{"compound": "BaV2O6", "space_group": "Pbcn", "method": "AMSET without the carriers' screening of phonons (r²SCAN's bands fitted to HSE06's, with spin-orbit coupling)", "mobility of electrons at 900 K by AMSET [cm²/(V s)]": 1, "peak power factor with electrons at 900 K by AMSET [μW/(cm K²)]": 1.3, "Seebeck coefficient with 10¹⁹ electrons per cm³ at 900 K by AMSET [μV/K]": -504, "peak figure of merit with electrons at 900 K for an assumed lattice": 0.11, "mobility of electrons at 900 K by AMSET along the second-best axis [cm²/(V s)]": 0.0, "rate at which polar phonons scatter electrons in the pure crystal at 900 K [per ps]": 1149.5}
{"compound": "ScAgAl2", "space_group": "Pnma", "system": "(211) face", "method": "r2SCAN", "surface energy [J/m²]": 1.3}